Computed values

With LAK on r²SCAN geometries, we obtain for an O atom (bonded to 1 In and 2 Ga; 3.87 Å from the defect) at an O vacancy holding two H (charge +2; as one H on metal and a hydroxyl; the missing O was bonded to 2 In and 2 Zn; nearest metals Zn at 1.9 Å, Zn at 2.0 Å, In at 2.3 Å, In at 2.7 Å and Ga at 3.5 Å) in low-density amorphous structure of InGaZnO4 at 5.24 grams per cubic centimetre (remark: such values missed their lab check; a learned potential made the glass) a quadrupole coupling C_Q of ¹⁷O of 4.02 MHz.